First-principles data

Q: What does DFT (PBEsol) give for KInO2 (P6_3/mmc) (+1% biaxial strain in the (11-20) plane)?
A: The lowest optical phonon frequency at Γ (imaginary shown as negative) is 50.02 cm⁻¹, the direction-averaged optical dielectric constant is 3.972 and the directionally averaged long-wavelength refractive index is 1.993.

Q: What does HSE06 hybrid DFT give for ZrPt2S2Te4 (P3m1) (at 0.5 GPa)?
A: The average DOS within approximately ±0.2 eV of the Fermi level is 0.236 states/eV per atom.

Task: estimate the PET-OMat-S (machine-learned potential) result for Ta3Cr (P4/mmm) (-2% biaxial strain in the (100) plane).
Answer: mean atomic volume 16.4 Å³ per atom

Q: What does DFT-LDA give for InGa2PAs2 (Cm)?
A: The hole effective mass (harmonic mean over directions) is 0.074 m0.

Q: What does HSE06 hybrid DFT give for CdZn5S4Se2 (P3m1) (+3.38% shear strain between [11-20] and [1-100])?
A: The lowest optical phonon frequency at Γ (imaginary shown as negative) is 30.52 cm⁻¹.

Task: estimate the DFT-LDA result for Ga4SeS3 (Cm).
Answer: ΔE_f -0.71 eV/atom

Task: estimate the PET-MAD-S 1.6+D3(BJ) (machine-learned potential) result for Cd2HgZnS4 (P3m1) (remark: without LO-TO splitting).
Answer: top zone-centre optical mode 333 cm⁻¹

Q: What does HSE06 hybrid DFT give for Zr5Zn (P4/mmm)?
A: The bulk elastic modulus is 94 GPa.